Calculated properties

Fe10Si in C2/m by HSE12 → theoretical band gap 0.00 eV
Co3In7 in Im-3m, neutral Co-on-In antisite (7-fold site), In-rich case, periodic cell with 40 atoms by PET-OMat-S (machine-learned potential) → formation energy 0.98 eV
Cs6Fe2O5 in Cm, Cr-for-Fe substitution (site 1 of 2), 1 in every 4 substituted by r2SCAN meta-GGA → net spin moment of the cell 2 μB, largest spin moment on one atom 3.161 μB
CaLa4Zn5 in P4/mmm, (101) surface, 10.8 Å film by r2SCAN meta-GGA → work function 3.08 eV